Computed values

We ran r2SCAN on ScHfCo (C2/m) and found that its shortest Hf–Co distance is 2.54 Å and its shortest Sc–Co distance is 2.63 Å.
We ran r²SCAN+rVV10 on Tl2SrNb2O7 (C2/m) and found that its shortest Nb–O distance is 1.86 Å, its shortest Tl–O distance is 2.58 Å and its shortest Sr–O distance is 2.73 Å.
We ran r²SCAN+U+rVV10 on ordered TiI0.5Cl1.5 (Pmn21) and found that its shortest Ti–Cl distance is 2.57 Å and its shortest Ti–I distance is 2.89 Å.
We ran r2SCAN on PbLuCuSe3 (Cmcm) and found that its shortest Cu–Se distance is 2.43 Å, its shortest Lu–Se distance is 2.81 Å and its shortest Pb–Se distance is 3.14 Å.
We ran r²SCAN+rVV10 on RbNdSeS (R3m) and found that its shortest Nd–S distance is 2.87 Å, its shortest Nd–Se distance is 2.97 Å and its shortest Rb–S distance is 3.36 Å.
We ran r2SCAN on ZnCrPuO6 (P-31c) and found that its shortest Cr–O distance is 1.95 Å, its shortest Pu–O distance is 2.02 Å and its shortest Zn–O distance is 2.13 Å.
We ran r2SCAN on Sc4CuC2Bi (P-6m2) and found that its shortest Sc–C distance is 2.27 Å, its shortest Sc–Cu distance is 2.78 Å and its shortest Sc–Bi distance is 3.21 Å.
When CoNiAl2 (P4/mmm) is calculated with r2SCAN, the shortest Co–Al distance is 2.45 Å and the shortest Ni–Al distance is 2.49 Å.
We ran r2SCAN on CoNiSb6 (C2/m) and found that its shortest Co–Sb distance is 2.53 Å and its shortest Ni–Sb distance is 2.56 Å.
We ran r2SCAN on Na5SnP3 (P21/c) and found that its shortest Sn–P distance is 2.51 Å and its shortest Na–P distance is 2.86 Å.
When BaCrF5 (C2/c) is calculated with r²SCAN+U, the shortest Cr–F distance is 1.87 Å and the shortest Ba–F distance is 2.54 Å.
We ran r²SCAN+rVV10 on Y4SbSe3 (I4/mmm) and found that its shortest Y–Se distance is 2.87 Å and its shortest Y–Sb distance is 2.93 Å.
We ran r2SCAN on Fe2CoRhN (P4/mmm) and found that its shortest Co–N distance is 1.85 Å, its shortest Fe–N distance is 1.94 Å and its shortest Fe–Rh distance is 2.68 Å.
We ran r2SCAN on Ba2EuTaO6 (R-3) and found that its shortest Ta–O distance is 2.00 Å, its shortest Eu–O distance is 2.30 Å and its shortest Ba–O distance is 2.77 Å.
We ran r²SCAN+rVV10 on KGaAl2Br8 (R-3) and found that its shortest Al–Br distance is 2.30 Å, its shortest Ga–Br distance is 3.13 Å and its shortest K–Br distance is 3.65 Å.
We ran r2SCAN on ScOsGe2 (Pbam) and found that its shortest Os–Ge distance is 2.44 Å, its Ge–Ge nearest-neighbor distance is 2.47 Å and its shortest Sc–Ge distance is 2.70 Å.